DFT results

According to DFT (r2SCAN), diffusion of the pair of substitutional Pt and a vacancy on Ni sites along the Σ5 (310)[001] symmetric tilt grain boundary in CsCl-type NiAl (remark: not checked against measurements) has an E_seg relative to the same defect in bulk NiAl (negative = bound) of -0.59 eV.